Calculated properties

Q: What does DD-PBE0 on HSE06 geometries give for Te on Si's site next to Te on Si's site in diamond cubic Si [Fd-3m] (charge +1, spin 1/2, about C3v symmetry, nucleus: Te with 3 Si at 2.57 Å, part of the defect, 4.18 Å from the atom with the most spin) (remark: probably depends on the cell's size)?
A: The atomic spin population (Voronoi partitioning) is 0.015 electrons.

Task: estimate the r2SCAN on HSE06 geometries result for a pair made of yttrium replacing hafnium and a hydrogen interstitial defect in zircon-type hafnium silicate (charge -1, spin 1/2, about C1 symmetry, nucleus: Hf with 8 O at 2.09 to 2.33 Å, 4.07 Å from the atom with the most spin) (remark: this charge is never the stable one).
Answer: atomic spin population (Voronoi partitioning) 0.011 electrons

Task: estimate the r2SCAN on HSE06 geometries result for a pair made of carbon replacing oxygen and tantalum replacing zirconium in baddeleyite (zirconia) (charge 0, spin 1/2, on the O site with 4 Zr at a mean 2.21 Å, about C1 symmetry, nucleus: Ta with 6 O at 1.95 to 2.28 Å and 1 C at 2.04 Å, part of the defect, 2.04 Å from the atom with the most spin) (remark: this charge is never the stable one).
Answer: atomic spin population (Voronoi partitioning) -0.009 electrons

Task: estimate the HSE06 hybrid DFT result for a pair made of germanium replacing lanthanum and silicon replacing lanthanum in hexagonal lanthanum oxide [#164] (charge +1, spin 1/2, about C1 symmetry, nucleus: Si with 4 O at 1.64 to 1.67 Å and 2 La at 3.24 to 3.25 Å, part of the defect, 3.73 Å from the atom with the most spin) (remark: this charge is never the stable one).
Answer: atomic spin population (Voronoi partitioning) 0.001 electrons and integrated d spin density inside the atomic PAW sphere 0.001 electrons

Task: estimate the DD-PBE0 on HSE06 geometries result for a pair made of aluminum replacing hafnium and an oxygen vacancy in o-hafnium oxide [#29] (charge +2, spin 1/2, on the O site with 4 Hf at a mean 2.18 Å, about C1 symmetry, nucleus: Hf with 6 O at 2.00 to 2.20 Å, 3.24 Å from the atom with the most spin) (remark: the electron may be partly the host's own).
Answer: atomic spin population (Voronoi partitioning) -0.004 electrons

Q: What does r2SCAN on HSE06 geometries give for vanadium replacing silicon in 3C-silicon carbide (3C polytype, charge -1, spin 1, about Td symmetry, nucleus: Si with 4 C at 1.88 to 1.89 Å, 4.35 Å from the atom with the most spin, mean of 6 alike)?
A: The atomic spin population (Voronoi partitioning) is 0.001 electrons.

Task: estimate the DD-PBE0 on HSE06 geometries result for a pair made of aluminum replacing zirconium and lanthanum replacing zirconium in HZO [#7] (polar orthorhombic phase, Hf and Zr in alternate (001) planes, charge -1, spin 1/2, about C1 symmetry, nucleus: Hf with 7 O at 2.05 to 2.30 Å, 2.14 Å from the atom with the most spin) (remark: this charge is never the stable one).
Answer: atomic spin population (Voronoi partitioning) 0.005 electrons

Q: What does r2SCAN on HSE06 geometries give for a pair made of sulfur replacing arsenic and a hydrogen interstitial defect in zincblende gallium arsenide [#216] (charge +1, spin 1/2, about C3v symmetry, nucleus: Ga with 4 As at 2.44 to 2.45 Å, 5.86 Å from the atom with the most spin, mean of 3 alike) (remark: this charge is never the stable one)?
A: The atomic spin population (Voronoi partitioning) is 0.005 electrons.

Task: estimate the r2SCAN on HSE06 geometries result for scandium replacing aluminum in α-alumina [#167] (charge +1, spin 1/2, about C1 symmetry, nucleus: Sc with 6 O at 1.98 to 2.12 Å, part of the defect, 4.29 Å from the atom with the most spin).
Answer: atomic spin population (Voronoi partitioning) 0.001 electrons

Task: estimate the r2SCAN on HSE06 geometries result for Al on C's site next to interstitial C in C [Fd-3m] (charge 0, spin 1/2, about C1 symmetry, nucleus: C with 3 C at 1.33 to 1.44 Å, part of the defect and with the most spin).
Answer: atomic spin population (Voronoi partitioning) 0.672 electrons

Task: estimate the HSE06 hybrid DFT result for a pair made of gallium replacing silicon and a silicon vacancy in zincblende SiGe [#216] (an ordered alloy, charge 0, spin 1/2, about C1 symmetry, nucleus: Si with 4 Ge at 2.39 to 2.43 Å, 5.95 Å from the atom with the most spin).
Answer: atomic spin population (Voronoi partitioning) 0.038 electrons, spin-up minus spin-down s occupation in the atom's PAW sphere 0.003 electrons and spin-up minus spin-down p occupation in the atom's PAW sphere 0.016 electrons

Q: What does PBEsol on HSE06 geometries give for the indium–vacancy pair in germanium-I (at the measured lattice, charge 0, spin 1/2, about C2h symmetry, nucleus: Ge with 3 Ge at 2.45 to 2.49 Å and 1 In at 2.90 Å, 3.8 Å from the atom with the most spin, mean of 4 alike) (remark: probably depends on the cell's size; sensitive to the k-mesh)?
A: The atomic spin population (Voronoi partitioning) is 0.007 electrons.